Simulation summary

1. As2 Bi1 Na3 Sr3 Zn3 [Imm2]: PET-OMat-S (machine-learned potential) Hill shear modulus 15.72 GPa, isotropic Young's modulus in the Voigt–Reuss–Hill (VRH) scheme 40.05 GPa, largest normal-mode wavenumber at the simulation cell's Brillouin-zone center 174.6 1/cm, ΔH_mix relative to NaSrZnBi (F-43m) and NaSrZnAs (F-43m) -3.531 meV/atom, polycrystalline Poisson's ratio ν (Hill average) 0.274, polycrystalline P-wave velocity 3.348 km s⁻¹
2. AlGa4P4Sb [R3m]: PBEsol Hill shear modulus 41.82 GPa, isotropic Young's modulus in the Voigt–Reuss–Hill (VRH) scheme 105.7 GPa, C11 134.3 GPa, C12 46.20 GPa, C13 38.84 GPa, C33 154.9 GPa
3. N6 Ta2 V1 Zr3 [P-6m2]: PET-OMat-S (machine-learned potential) Hill shear modulus 114.7 GPa, isotropic Young's modulus in the Voigt–Reuss–Hill (VRH) scheme 301.7 GPa, C11 472.7 GPa, C12 160.7 GPa, C13 163.4 GPa, C33 533.7 GPa
4. Ga2In5As2Sb5 [R3m]: MACE-MPA-0 (machine-learned potential) Hill shear modulus 19.77 GPa, isotropic Young's modulus in the Voigt–Reuss–Hill (VRH) scheme 51.68 GPa, C11 76.91 GPa, C12 31.16 GPa, C13 25.81 GPa, C33 82.52 GPa